| Formula | Space group | System | Theory | Remark | Result |
|---|---|---|---|---|---|
| CaSn₂Br₆ | #12 | 2D slab, 3 ML | rVV10 | - | mean electron mass 0.42 m_e |
| IrSn | #164 | Sb incorporated on the Sn sublattice (SbSn), 1 of 18 replaced | DFT-HSE06 | - | substitution energy -0.27 eV |
| BaSr₂Au₃In₉ | #42 | - | DFT-HSE06 | - | density of states within about 0.4 eV of the Fermi level 0.352 states/eV per atom |
| CdZn3Se2Te2 | P3m1 | (11-20) surface, 8.4 Å film | rMS-RPBEl | - | ionization energy 5.43 eV |
| LaSc₂Al₃ | #123 | - | DFT-PBEsol | - | lowest optical phonon at the zone centre (negative if imaginary) 97.92 cm⁻¹ |
| Hf₃Cu₄Si₄ | #12 | As incorporated on the Si sublattice (AsSi) (3-fold site), 1 of 12 replaced | DFT-HSE06 | - | density of states within about 0.4 eV of the Fermi level 0.318 states/eV per atom |
| InAlPSb | P21/m | - | DFT (LDA) | - | density of states within about 0.4 eV of the Fermi level 0.340 states/eV per atom |
| Y₄RuCu₃(110) surface | #123 | slab thickness = 12.0 Å | BEEF-vdW | - | density of states within about 0.2 eV of the Fermi level 0.890 states/eV per atom |
| MgLa₂Y | #12 | - | DFT-r2SCAN | - | density of states within about 0.2 eV of the Fermi level 1.185 states/eV per atom |
| In₇GaTe₄Se₄ | #6 | S incorporated on the Te sublattice (STe) (site 1 of 4), 1 of 8 replaced | r2SCAN+D4 | doubtful: it includes the strain energy of another functional's geometry | substitution energy -0.70 eV |
| TaNbC | #26 | - | AM05 | doubtful: it includes the strain energy of another functional's geometry | energy of mixing from Nb2C and Ta2C in the Pnma structure -0.388 meV/atom |
| SrGaN | P4/nmm | (100) surface, 5.7 Å film | HSEsol | doubtful: this k-mesh is coarse for a metal | ionization energy 3.88 eV |